Computed values

formula, space group, case, functional, remark, result
Ta, Im-3m, "freestanding 2.96 nm thick membrane with (111) surface orientation, made, thickness of 31 atomic planes", PBEsol + non-self-consistent spin-orbit coupling on rescaled r2SCAN geometries, functionals differ widely on its moments, density of states at the Fermi level 1.33 states/(eV atom)
ZrSi2, Cmcm, "free-standing 1.91 nm thick (110) film, 32 atomic layers, both faces Si-terminated and cut 0.37 Å above the next Si layer", PBEsol on rescaled r2SCAN geometries, -, density of states at the Fermi level 0.255 states/(eV atom)
Ru, P6_3/mmc, "freestanding 0.68 nm thick membrane with (11-20) surface orientation, made, slab of 5 atomic layers, ordered F adlayer (5 atoms/nm²) on the top surface", r2SCAN meta-GGA, "magnetic here, unlike the bulk, perhaps spuriously; functionals differ widely on its moments", density of states at the Fermi energy per conductor atom 1.14 states/(eV atom)
TiSi2, Fddd, "Pt randomly substituted for Ti, concentration 9% on the titanium sublattice, 2.9 per 100 sites overall", DFT (PBEsol), -, density of states at the Fermi level 0.34 states/(eV atom)